{"compound": "2H-silver aluminium oxide", "method": "PBEsol+D3(BJ)", "me* [m_0]": 0.50}
{"compound": "Cd3HgZn2S6", "space_group": "Cm, no. 8", "system": "+1.2% strain applied along the [100] axis", "method": "r²SCAN", "me* [m_0]": 0.15}
{"compound": "LaSnAlTiO6", "space_group": "F-43m, no. 216", "method": "r²SCAN", "me* [m_0]": 1.51}
{"compound": "W2Se3Te", "system": "2D sheet, biaxially strained in plane by +3.2%", "method": "RPBE", "me* [m_0]": 0.31}
{"compound": "CaZnAsI", "space_group": "Pmm2, no. 25", "method": "TASK", "me* [m_0]": 0.27}
{"compound": "LiPO2H2", "space_group": "C2/m, no. 12", "method": "PBE+D4", "me* [m_0]": 1.02}
{"compound": "germanous oxide", "space_group": "Pmn21, no. 31", "method": "MS2", "me* [m_0]": 0.42}
{"compound": "BaCuSF", "space_group": "P4/nmm", "system": "on the lattice of BaCuSeF", "method": "LDA", "me* [m_0]": 0.46}
{"compound": "alpha-Bi2O3", "space_group": "P21/c", "system": "-1.5% biaxial strain in the (010) plane", "method": "GGA-PBEsol", "remark": "doubtful", "me* [m_0]": 0.52}
{"compound": "Hf3ZrO8", "space_group": "Pmm2, no. 25", "system": "+1.6% equibiaxial strain in (100)", "method": "GGA-PBE", "me* [m_0]": 1.28}
{"compound": "HfZrTi2O8", "space_group": "P422, no. 89", "system": "-4.5% strain applied along the [110] axis", "method": "SCAN", "remark": "doubtful", "me* [m_0]": 3.51}
{"compound": "sodium tetrahydroxoborate", "space_group": "P21/c, no. 14", "system": "at 0.5 gigapascals", "method": "PBE+D3(BJ)", "me* [m_0]": 0.54}